DFT results

| crystal | space group | system | method | median phonon mean free path for heat conduction [nm] | median group speed of heat-conducting phonon modes [km s⁻¹] | thermal-conductivity-weighted median phonon lifetime [ps] |
|---|---|---|---|---|---|---|
| calcium manganese sulfide CaMn8S16 | P-3m1 | at 600 K | r²SCAN+rVV10 | 15 | 2.9 | 4.5 |
| HfCaSi2O7 | C2 | at 300 K | DFT (r2SCAN) | 10 | 3.1 | 2.9 |